Calculated properties

monoclinic Cs2NpSnTe4 (#10) by r²SCAN+rVV10 => effective mass of electrons 4.10 m0
triclinic Rb2AgAsS4 (#2) by r²SCAN+rVV10 => effective mass of electrons 0.66 m0
monoclinic Tl3Sc2PuSe6 (#12) by r²SCAN+rVV10 => effective mass of electrons 13.00 m0
triclinic C13H18N2O2S (#2) by r²SCAN+rVV10 => effective mass of electrons 4.30 m0
Bi2AmO4I (P4/mmm) by r²SCAN => effective mass of electrons 0.24 m0
hexagonal YHSe (#187) by r²SCAN => effective mass of electrons 0.28 m0
tetragonal AgInGeS4 (#82) by r²SCAN+rVV10 => effective mass of electrons 0.27 m0
chalcopyrite ZnGeP2 (I-42d) by r²SCAN => effective mass of electrons 0.41 m0
GaVO3 (Pnma) by r²SCAN+U => effective mass of electrons 2.00 m0
orthorhombic V3BO6 (#62) by r²SCAN+U => effective mass of electrons 5.50 m0
rhombohedral CeTh4O10 (#166) by r²SCAN => effective mass of electrons 11.00 m0
tetragonal FrTcO4 (#141) by r²SCAN => effective mass of electrons 3.30 m0